Simulation summary

| compound | case | method | remark | harmonic vibrational frequency (intensity-weighted average) [cm^-1] |
|---|---|---|---|---|
| α-quartz SiO₂(101̄0) with 7.6 vicinal silanols per nm² | band of the Si-O stretch of OH bonded to Hf and Si (2 modes per cell) at the reacting site after the step O-H* + HfCl4 → O-HfCl3* + HCl, 1.3 nm² cell | rev-vdW-DF2 | such values missed their lab check in r2SCAN+rVV10; the product may have lower forms | 861 |